r²SCAN molecular dynamics run on rearranged form of bare monoclinic HfO2(001), then modified (added HCl: 5.7 per nm²), recoil ejection of HfCl2 from the surface, kick along the outward normal to the group HfCl2 as a whole with ligands that it shared with its neighbours, which has 5 Hf-O and 1 Cl-Hf bonds to the surface and whose Hf lies 2.20 Å below the highest atom, 1.06 nm² cell at 0 K, one trajectory after a recoil of 10.75 eV, the departing fragment being the kicked atoms with any ligands that hung on them, less any that have broken away (remark: may be off, as the trajectory didn't conserve energy well) finished: force pulling the departing fragment back (at 317.39 fs) = 1.06 eV/Å, force pulling the departing fragment back (at 498.89 fs) = -0.30 eV/Å, force pulling the departing fragment back (at 601.79 fs) = -0.12 eV/Å